Calculated properties

compound  symmetry  functional  remark  energy of formation [eV per atom]
AgHg2GaTe4  I-42m, no. 121  DFT (r2SCAN)  -  -0.27
LaYCu2Si2  P-3m1, no. 164  PET-MAD-S 1.6 (machine-learned potential)  -  -0.72
TlAlPAs  P-4m2  DFT-LDA  -  -0.16
Mg2PtSn  P4/mmm, no. 123  DFT (PBEsol)  -  -0.50
Co2MnNiB2  Fmm2  MACE-MPA-0 (machine-learned potential)  -  -0.29
ZrTaV2Ge2  P4mm, no. 99  LAK  doubtful: it includes the strain energy of another functional's geometry  -0.54
LiCuHfBr6  R3  optB88-vdW  -  -1.50
Ga6Si5  R-3c, no. 167  r²SCAN+D3(BJ)-ATM  -  0.15